First-principles data

* α-cristobalite SiO₂ (101) with silanol number αOH = 4.9 nm⁻² (single silanols), C atom (in a molecule with no bond to the surface; bonded to 3 H and C; one of 2 alike) of intact adsorbed acetylacetone (enol), at a coverage of 0.61/nm²: PBEsol ΔSCF on r2SCAN+rVV10 geometries (remark: not checked against measurements) C 1s core-level shift relative to C bonded to 3 H and C in gas-phase Hacac, averaged over 2 such atoms -0.24 eV
* hydroxylated (1̄11) surface of monoclinic HfO₂ (2.3 terminal OH/nm², 2.3 bridging OH/nm², 2.3 H₂O/nm²), C atom (in C8H26N4Zr; bonded to 3 H and N; one of 8 alike) of reacted Zr(NMe2)4 (turned into C8H26N4Zr (with H2 from the slab, on O)), at a coverage of 0.76/nm²: r2SCAN ΔSCF on r2SCAN+rVV10 geometries (remark: not checked against measurements; other products may be lower) carbon 1s core-level binding-energy shift relative to gas-phase TDMAZ C bonded to 3 H and N, averaged over 8 atoms 0.21 eV, initial-state part of the C 1s shift (relative to C bonded to 3 H and N in gaseous Zr(NMe2)4, a mean over 8 such atoms) 1.16 eV, ΔEFS(C 1s) relative to C bonded to 3 H and N in gaseous Zr(NMe2)4, averaged over 8 such atoms -0.95 eV
* hydroxylated (11̄02) surface of α-Al₂O₃ with OH coverages of 4.1 nm⁻² (terminal) and 4.1 nm⁻² (bridging), C atom (in C3H9Si; bonded to 3 H and Si; one of 3 alike) of reacted SiMe3Cl (split into C3H9Si (on O) and Cl (on Al)), at a coverage of 0.82/nm²: PBEsol ΔSCF on r2SCAN+rVV10 geometries (remark: not checked against measurements; other products may be lower) C 1s CLS (ref.: C bonded to 3 H and 1 Si in gas-phase TMSCl) -0.73 eV